According to mBEEF, Sb replacing Os in OsBr4 (osmium(IV) bromide) in Cmmm, no. 65 (substituted fraction x = 1/6) (remark: doubtful: the moment doesn't fit the electron count, so bands are partly filled on this k-mesh) has a calculated E_gap (HOMO-LUMO) of 0.000 eV.

According to HSE, Hf replacing Zr in Zr4CoAg in P4/mcc, no. 124 (substituted fraction x = 1/16) has a calculated E_gap (HOMO-LUMO) of 0.000 eV.

At the HSE level, a neutral native Cl interstitial in KLiMnCl6 in P312, no. 149 (simulation box of 27 atoms) shows a calculated E_gap (HOMO-LUMO) of 0.000 eV, a net spin magnetization integrated over the cell of 10 Bohr magnetons and a largest local spin magnetic moment μ_spin of 3.621 Bohr magnetons.

At the DSH level, a neutral vacant Ge site in Gd2Ge2O7 (gadolinium digermanate) in C2/m, no. 12 (simulation box of 33 atoms) shows a calculated E_gap (HOMO-LUMO) of 4.904 eV, a net spin magnetization integrated over the cell of 46 Bohr magnetons and a largest local spin magnetic moment μ_spin of 6.972 Bohr magnetons.

According to r2SCAN+D3(BJ), neutral C at an interstitial site in IrRh5S8 in I-4m2, no. 119 (simulation box of 28 atoms) has a calculated E_gap (HOMO-LUMO) of 0.000 eV.

According to r2SCAN+SOC, Si replacing Ga (next to 3 As and 1 Sb) in Ga5Al2As3Sb4 in Imm2, no. 44 (substituted fraction x = 1/10) has a calculated E_gap (HOMO-LUMO) of 0.000 eV.

At the HSE06+D3(BJ) level, a neutral vacant Sn site (site 1 of 3) in HfSn3S8 in Pm, no. 6 (simulation box of 24 atoms) shows a calculated E_gap (HOMO-LUMO) of 0.190 eV, a net spin magnetization integrated over the cell of 0.000 Bohr magnetons and a largest local spin magnetic moment μ_spin of 0.000 Bohr magnetons.

According to HSE12s, Ta replacing W (5-fold site) in triclinic La2W2O9 (substituted fraction x = 1/4) has a calculated E_gap (HOMO-LUMO) of 2.768 eV, a net spin magnetization integrated over the cell of 1 Bohr magnetons and a largest local spin magnetic moment μ_spin of 0.668 Bohr magnetons.

At the GGA-PBEsol level, Si replacing Ga (site 4 of 4) in ScGa4Al3N8 in Cm, no. 8 (substituted fraction x = 1/8) shows a calculated E_gap (HOMO-LUMO) of 0.000 eV.

According to RS-DDH, Cl replacing O (site 3 of 3) in BaI2O6 in C2/c, no. 15 (substituted fraction x = 1/24) has a calculated E_gap (HOMO-LUMO) of 2.759 eV, a net spin magnetization integrated over the cell of 1 Bohr magnetons and a largest local spin magnetic moment μ_spin of 0.153 Bohr magnetons.

According to HSE, a neutral Sr vacancy (5-fold site) in Sr5Sn3 in Fmmm (32-atom cell) (remark: doubtful: the moment doesn't fit the electron count, so bands are partly filled on this k-mesh) has a calculated E_gap (HOMO-LUMO) of 0.000 eV, a net spin magnetization integrated over the cell of 2.25 Bohr magnetons and a largest local spin magnetic moment μ_spin of 0.183 Bohr magnetons.

According to DD-PBE0, a neutral vacant Y site in CsRbY2Se4 in P-6m2, no. 187 (simulation box of 32 atoms) has a calculated E_gap (HOMO-LUMO) of 0.000 eV.

At the LDA level, SrSi2-type barium silicide shows a calculated E_gap (HOMO-LUMO) of 0.058 eV.

According to HSE, Ru replacing Al in rhombohedral perovskite lanthanum aluminium oxide (doped with 25% ruthenium) has a calculated E_gap (HOMO-LUMO) of 1.845 eV, a net spin magnetization integrated over the cell of 1 Bohr magnetons and a largest local spin magnetic moment μ_spin of 0.694 Bohr magnetons.

According to DD-r2SCANH, Sb substituting for Ag in AgAlS2 in P3m1 (1 in 9) has a calculated E_gap (HOMO-LUMO) of 1.030 eV, a net spin magnetization integrated over the cell of 2 Bohr magnetons and a largest local spin magnetic moment μ_spin of 0.429 Bohr magnetons.

At the GGA-PBEsol level, a neutral Ge-on-Se antisite in Ge5S2SeTe2 in P1, no. 1 (simulation box of 50 atoms) shows a calculated E_gap (HOMO-LUMO) of 0.000 eV.

According to HSE, Br replacing N in rock-salt indium mononitride (substituted fraction x = 1/16) has a calculated E_gap (HOMO-LUMO) of 0.000 eV.

At the PBEsol+D3 level, a neutral O vacancy (site 3 of 3) in Sr2AlBiO6 in P21/c (40-atom cell) shows a calculated E_gap (HOMO-LUMO) of 1.105 eV.

At the HSE level, zinc-blende indium monoarsenide in F-43m, no. 216 shows a calculated E_gap (HOMO-LUMO) of 0.374 eV.

At the HSE level, Ge replacing Ga in In3Ga2AlSb6 in P2, no. 3 (substituted fraction x = 1/4) shows a calculated E_gap (HOMO-LUMO) of 0.000 eV.

At the mBEEF level, Ta substituting for Cr in CrAuSe4 in P2/m (1 in 4) (remark: doubtful: the moment doesn't fit the electron count, so bands are partly filled on this k-mesh) shows a calculated E_gap (HOMO-LUMO) of 0.000 eV.

At the HSE level, a neutral vacant O site in NaNbO3 (sodium metaniobate) in R3c, no. 161 (simulation box of 40 atoms) shows a calculated E_gap (HOMO-LUMO) of 0.000 eV and a largest local spin magnetic moment μ_spin of 0.127 Bohr magnetons.

At the DD-PBE0 level, Se replacing Cl (site 2 of 3) in Na4AgCl5 in C2/m, no. 12 (substituted fraction x = 1/15) shows a calculated E_gap (HOMO-LUMO) of 3.199 eV, a net spin magnetization integrated over the cell of 1 Bohr magnetons and a largest local spin magnetic moment μ_spin of 0.521 Bohr magnetons.

At the HSE level, Cu2CdGeTe4 in I-42m shows a calculated E_gap (HOMO-LUMO) of 0.684 eV.